- α-cristobalite SiO2(101) with 4.9 single silanols per nm², band of the antisymmetric deformation of CH3 bonded to N (8 modes per cell) at the reacting site after the step O-SiMe3* + SiH(NMe2)3 → O-SiH(NMe2)2* + SiMe3(NMe2) (earlier: SiMe3(NMe2) binds at O-H and loses NMe2 as HNMe2), 1.6 nm² cell: r2SCAN+rVV10 (remark: not checked against measurements; the product may have lower forms) IR intensity per cell with the field normal to the surface 22 km/mol
- HfB2 (space group P6/mmm), Ag on B's site: r²SCAN (remark: not checked against measurements; may not be converged with the cell's size) heat of solution of silver (references: bulk Ag and bulk B) 6.03 eV
- tetragonal niobium trialuminide (NbAl3) (space group I4/mmm), interstitial N (N_i) diffusion, fast-diffusion direction, which lies in the (001) plane, NH3/H2 atmosphere at 1 bar per gas, dilute-limit model excluding compound formation: r2SCAN+rVV10 + harmonic transition-state theory on rescaled r2SCAN geometries and vibrations (remark: not checked against measurements) log10 permeability in atoms/(m·s) at 100 °C -9.9, log10 permeability in atoms/(m·s) at 400 °C 5.1, log10 permeability in atoms/(m·s) at 800 °C 12.3
- InGaZnO4 (amorphous, surface OH: 6.9 nm⁻²), band of the Ga-O stretch of OH bonded to Ga (one mode per cell) at the reacting site before the step O-H* + Si2Cl6 → O-Si(SiCl3)Cl2* + HCl (SiCl3 = trichlorosilyl), cell area 1.2 nm²: GGA-PBEsol (remark: not checked against measurements; one small patch, and a learned potential made the glass; rough, from few k-points) IR intensity per cell summed over both in-plane directions 71 km/mol
- baddeleyite (zirconium(IV) oxide), As substitutional on O, O site with 4 Zr ligands, mean bond length 2.21 Å, net spin moment 1 μB when the charge is +4 and 0 μB when it is +3: HISS (remark: it has rearranged away from the named sites; one charge is never the lowest (negative U); such values missed their lab check) Franck–Condon shift d_FC in charge state +4, from the geometry of charge state +3 0.93 eV, Huang–Rhys factor in charge state +4, starting from the geometry of charge state +3 21, accepting-mode phonon energy ħΩ for charge state +4, along the +4/+3 configuration coordinate 37 meV, Franck–Condon shift d_FC in charge state +3, from the geometry of charge state +4 0.95 eV, Huang–Rhys factor in charge state +3, starting from the geometry of charge state +4 21, accepting-mode phonon energy ħΩ for charge state +3, along the +4/+3 configuration coordinate 37 meV
- cubic IrAl (space group Pm-3m), Nb diffusing by the vacancy mechanism, Ir-site substitutional–vacancy pair, vacancy also on the Ir site: r²SCAN (remark: not checked against measurements; the ideal crystal is unstable in this method) solute–vacancy binding energy (positive = attractive) 0.08 eV
- amorphous-phase Al3O3N, reaction Al-O + HCl → Al-Cl + H-O of one molecule with one Al-O bond, single representative site, d(Al–O) = 1.72 Å, attacked Al coordination: 3 O + 1 N, leaving O coordination: 3 Al, ∠Al–O–Al = 109° and 144° to the breaking bond: PBE0-D3(BJ) on r2SCAN+rVV10 geometries (remark: the same calculation in r2SCAN+rVV10 missed its lab check on reaction energies; a learned potential made the glass; other bonds change too; the search is unsure in glasses with a metal; the molecule falls apart with no barrier; the attacked bond doesn't fully break) overall reaction energy from the free gas molecule and guest-free glass to the product (negative if downhill) 2.39 eV
- hexagonal tungsten monocarbide (WC) (space group P-6m2), randomly placed Cu atoms on W sites, 24% of W sites, equivalent to 11.8 per 100 total lattice sites: GGA-PBEsol rms displacement u_rms of atoms from their lattice sites 0.09 Å, ε_max, largest principal strain against the volume-matched perfect crystal, in any cell, ±2 pp 1.3 %
- gas-phase dissociative electron attachment e⁻ + PdCp(OH) → PdCp + OH⁻: CCSD(T)//ωB97X-D3(BJ) (remark: not checked against measurements; a ground state's spin is unsure; a structure keeps a stray imaginary mode) thermochemical threshold at 0 K 1.01 eV
- a shorted capacitor of wurtzite AlN (0001) between Pt(111) electrodes, 8 cation planes thick, fcc Pt strained to fit the film, abrupt single-domain model, with 1/3 N removed and 1/3 O added for each outermost cation at its top interface, polarized away from the top interface: r2SCAN+rVV10 (remark: not checked against measurements; an electrode reconstructed; an electrode reconstructed in the reference capacitor) shift in the top-electrode electron injection barrier, referenced to the stoichiometric interface -0.10 eV
- amorphous indium gallium oxide with an atomic In:Ga ratio of 2:1, O atom (bonded to 4 In; 3.38 Å from the defect) at interstitial H (charge +1; as a hydroxyl; nearest metals In at 2.3 Å, In at 2.6 Å, In at 2.7 Å, In at 2.7 Å and Ga at 3.0 Å): HSE06 on r2SCAN geometries (remark: such values missed their lab check; a learned potential made the glass) ¹⁷O QCC (C_Q) 2.03 MHz
- wurtzite gallium mononitride, pair made of an In substitutional on Ga and a Be substitutional on Ga, charge 0, spin 1/2, about C1 symmetry, nucleus: N with 3 Ga at 1.94 Å, with the most spin: HSE net p-electron spin within the atom's projector augmented-wave sphere 0.514 electrons
- 4H-SiC (space group P63mc), Cl on C's site next to Sc on Si's site, 4H polytype, charge 0, Cs symmetry: HSE06 at r2SCAN's lattice average distance between the defect Cl and its 2 neighbouring Si atoms in a supercell of 96 lattice sites sampled at a single k-point 2.247 Å
- amorphous SiO2 between TiN(001) electrodes with 1.7 more O per nm², Si atom (bonded to 1 H at 1.50 Å and 3 O at 1.60 to 1.71 Å; bonded to the added H; 2.6 Å into the amorphous SiO2 from the electrode's outer plane) at H on O's site (2.0 Å into the amorphous SiO2 from the electrode's outer plane) in a stack: LAK ΔSCF on r2SCAN geometries (remark: atoms' shifts narrowly missed their lab check; one small model of the interface; the frozen core made Si's shifts 12% too large in test molecules) Si 2p core-level shift relative to the same atom in the defect-free structure -0.60 eV
- Ca/Ti co-substituted GaN in the layered hexagonal phase, kept flat, with cation-site fractions of 8.33% and 8.33%, respectively, film constrained in plane to the (0001) net of the wurtzite phase, equibiaxial strain -2%, alloy modeled by one Ga40Ca4Ti4N48 SQS: GGA-PBEsol (remark: not checked against measurements) relative energy (wurtzite film = 0) 534.7 meV per formula unit
- surface-bound PF3 on aluminum-terminated Ni2Al3(10-11): detailed balance with unit sticking on rev-vdW-DF2 (remark: this method missed its lab check on binding energies; an adsorbate has partly split; some starts fell apart, so it may be short-lived) log10 of the desorption rate constant in s⁻¹ at 200 °C -2.6, log10 of the desorption rate constant in s⁻¹ at 300 °C 0.6, log10 of the desorption rate constant in s⁻¹ at 400 °C 2.9
- clean Re(0001) single-crystal surface, ordered monolayer of the phosphonic acid C10H6F17O3P (R-PO(OH)2 → RPO3H* + ½ H2, R = 1H,1H,2H,2H-perfluorodecyl), molecules packed at 3.05 per nm², 1 to a cell: BEEF-vdW on rev-vdW-DF2 geometries (remark: not checked against measurements) energy of reaction per attached molecule starting from the unfunctionalised substrate and the gas (negative if downhill) -2.41 eV, bare-substrate work function 5.23 eV
- layered hexagonal (held flat) AlN with Zn on 4.17% of the cation sites and O on 4.17% of the anion sites, stress-free, one quasi-random Al46Zn2N46O2 cell: DFT-LDA (remark: not checked against measurements) lattice parameter a 3.280 Å, c-axis lattice parameter 4.120 Å
- hydroxyl-terminated α-Al2O3(0001) (15.3 μ-OH/nm²), band of the rock of CH2 bonded to C and Zn (one mode per cell) at the reacting site after the step O-SiMe3* + ZnEt2 → O-ZnEt* + SiMe3Et (earlier: SiMe3(NMe2) binds at O-H and loses NMe2 as HNMe2), cell area 1.4 nm²: GGA-PBEsol (remark: not checked against measurements; another conformer than in r2SCAN+rVV10; the product may have lower forms; rough, from few k-points) IR intensity per cell summed over both in-plane directions 49 km/mol
- amorphous mixed oxide of indium, gallium and zinc in the atomic proportions 10:1:1, In atom (bonded to 5 O at 2.05 to 2.26 Å), undefected host, quenched structure no. 7: HSE06 on r2SCAN geometries (remark: such values missed their lab check, which had only other elements; a learned potential made the glass) ¹¹⁵In quadrupolar coupling constant C_Q 304 MHz
- SiO2-on-silicon system with (001) substrate orientation, O atom (bonded to 2 Si at 1.64 to 1.66 Å with an angle of 154°; 2.2 Å from the defect's centre; 0.5 Å into the amorphous SiO2 from the interface) at a regular Si-Si bond with added F (charge -1; 0.3 Å into the amorphous SiO2 from the interface) in a stack: HSE06 ΔSCF (remark: atoms' shifts narrowly missed their lab check; one small model of the interface; the passivant doesn't stay bonded at the defect) O 1s core-level shift relative to the same atom in the defect-free structure -0.50 eV
- undercoordinated C site (three Si neighbors, one dangling bond) to which F has been added near the boundary between SiO2 and 4H-SiC(11-20), interface 2, 0.9 Å inside the 4H-SiC: r²SCAN (remark: one site in one model; the site was built around H, so may be tight; a lower structure may be missing; not checked against measurements) F binding energy, interstitial reference 5.7 Å into the 4H-SiC (positive = bound), p-type limit with E_F at the 4H-SiC VBM 3.38 eV
- initially bare Si(111), with adatoms and rest atoms (2×2), after adsorbing 7.8 Cl per nm², reaction 1/2 Cl2(g) → Cl(surface), 1.53 nm² cell: rev-vdW-DF2//r2SCAN+rVV10 (remark: r2SCAN+rVV10 missed its lab check on metals; a rebuilt layer, which a real surface needn't reach) cumulative average reaction energy up to this coverage, starting from zero -2.50 eV, average reaction energy from 5.2 per nm² to this coverage -2.42 eV
- amorphous mixed oxide of indium, gallium and zinc in the atomic proportions 3:2:1, O atom (bonded to 3 Ga; 3.41 Å from the defect) at interstitial H (charge -1; as a hydroxyl; nearest metals Ga at 2.3 Å, Zn at 2.6 Å, In at 2.7 Å, Ga at 2.7 Å and Ga at 3.0 Å): r²SCAN (remark: not checked against measurements; a learned potential made the glass; it may ionize in a larger cell; metals trap two of the electrons, and in HSE06 such forms are almost never as stable as charge +1; without the cell's charged background, about 0.2 eV higher per unit of positive charge; with the core hole its sign may differ) O 1s BE shift (initial state only) vs. mean O BE of the defect-free film 0.54 eV, initial-state ΔBE(O 1s) vs. the same atom without the defect -0.14 eV